According to r2SCAN+rVV10, S on Se's site in MgZnSe2 in P-4m2 (an ordered alloy) has a sulfur Bader net charge at a total defect charge of 0 of -1.32 e.